Simulation summary

Compound, Space group, System, Theory, Remark, Result
orthorhombic Zr2Ge3SiN8, Imm2, "neutral germanium monovacancy (V_{Ge}) (4-fold site), 28-atom supercell", DFT-PBEsol, -, density of states within about 0.4 eV of the Fermi level 0.290 states/eV per atom
monoclinic Ni3PtGe4, Pm, -, DFT-PBEsol, -, density of states within about 0.4 eV of the Fermi level 0.325 states/eV per atom
cubic VNaCs2Cl6, Fm-3m, "substitutional tellurium on the chlorine site (Te_{Cl}), Te doping level: 8.33%", DFT (r2SCAN), -, density of states within about 0.4 eV of the Fermi level 0.103 states/eV per atom; spin polarisation near the Fermi level 99.38 %; net spin moment of the cell 3 μB; largest spin moment on one atom 1.823 μB
cubic AlMn, Pm-3m, "substitutional platinum on the manganese site (Pt_{Mn}), Pt doping level: 25%", hybrid DFT (HSE06), -, density of states within about 0.4 eV of the Fermi level 0.287 states/eV per atom; spin polarisation near the Fermi level -31.85 %; net spin moment of the cell 10.76 μB; largest spin moment on one atom 3.872 μB
cubic ZnIr7, Fm-3m, "neutral iridium monovacancy (V_{Ir}) (next to 10 Ir and 2 Zn), 32-atom supercell", DFT (LDA), -, density of states within about 0.4 eV of the Fermi level 0.853 states/eV per atom
Rh2PdSb, I4/mmm, -, r²SCAN+SOC, -, density of states within about 0.4 eV of the Fermi level 0.905 states/eV per atom
hexagonal MoNbTa2Se8, P-6m2, "substitutional vanadium on the niobium site, 1/4 substitution", DFT (LDA), -, density of states within about 0.4 eV of the Fermi level 0.557 states/eV per atom; spin polarisation near the Fermi level 0.00 %; net spin moment of the cell 0.198 μB; largest spin moment on one atom 0.103 μB
trigonal V2TiTa3C6, P3m1, -, hybrid DFT (HSE06), -, density of states within about 0.4 eV of the Fermi level 0.323 states/eV per atom
hexagonal Au2Nb, P6/mmm, "substitutional antimony on the niobium site (Sb_{Nb}), Sb doping level: 25%", HSE12, -, density of states within about 0.4 eV of the Fermi level 0.367 states/eV per atom
PuO2, Fm-3m, "N substituting for O, 1 in 16", TM, doubtful, density of states within about 0.4 eV of the Fermi level 0.698 states/eV per atom; spin polarisation near the Fermi level 100 %
cubic RuV3, Fm-3m, -, MS0, -, density of states within about 0.4 eV of the Fermi level 0.673 states/eV per atom
hexagonal Sn3Y5, P63/mcm, "substitutional arsenic on the tin site (As_{Sn}), 1/12 substitution", hybrid DFT (HSE06), -, density of states within about 0.4 eV of the Fermi level 0.470 states/eV per atom
Hf2NbC3, P-3m1, "Zr substituting for Nb, 1 in 4", hybrid DFT (HSE06), -, density of states within about 0.4 eV of the Fermi level 0.173 states/eV per atom
tetragonal In2Zr9Sc, P4/mmm, "neutral scandium on the indium site (Sc_{In}), 24-atom supercell", rSCAN, -, density of states within about 0.4 eV of the Fermi level 1.135 states/eV per atom
tetragonal AgCr2S4, I41/amd, "neutral sulfur on the chromium site (S_{Cr}), 28-atom supercell", DFT-PBEsol, -, density of states within about 0.4 eV of the Fermi level 0.362 states/eV per atom; spin polarisation near the Fermi level 77.42 %; net spin moment of the cell 18.06 μB; largest spin moment on one atom 2.646 μB
monoclinic Sn3TaS4Se4, P2/m, -, MS-B86bl, -, density of states within about 0.4 eV of the Fermi level 0.163 states/eV per atom
Sr3Ti2RuO9, P-3m1, "Ba substituting for Sr (site 2 of 2), 1 in 6", DFT (r2SCAN), -, density of states within about 0.4 eV of the Fermi level 0.155 states/eV per atom; spin polarisation near the Fermi level -98.19 %; net spin moment of the cell 4 μB; largest spin moment on one atom 1.282 μB
HfCo2B2, I4/mmm, "C substituting for B, 1 in 10", HISS, -, density of states within about 0.4 eV of the Fermi level 0.205 states/eV per atom
cubic Pd3Sb2S2, I213, "neutral antimony monovacancy (V_{Sb}), 28-atom supercell", MN12-SX, -, density of states within about 0.4 eV of the Fermi level 0.214 states/eV per atom
orthorhombic MoP2, Cmc21, "substitutional yttrium on the molybdenum site (Y_{Mo}), 1/12 substitution", HISS, -, density of states within about 0.4 eV of the Fermi level 0.140 states/eV per atom
orthorhombic Ni2Pd4Ge2Si, Amm2, -, DFT (r2SCAN), -, density of states within about 0.4 eV of the Fermi level 0.267 states/eV per atom
Zr3AuC, Cmcm, "neutral Zr vacancy (15-fold site), 30-atom cell", DFT-PBEsol, -, density of states within about 0.4 eV of the Fermi level 0.742 states/eV per atom
rhombohedral Ga3Co4Ge, R3, "substitutional antimony on the germanium site (Sb_{Ge}), 1/4 substitution", DFT (r2SCAN), -, density of states within about 0.4 eV of the Fermi level 0.519 states/eV per atom; spin polarisation near the Fermi level -53.62 %; largest spin moment on one atom 1.156 μB
monoclinic BiPd4Pt, C2/m, "substitutional tin on the bismuth site (Sn_{Bi}), 1/6 substitution", hybrid DFT (HSE06), -, density of states within about 0.4 eV of the Fermi level 0.499 states/eV per atom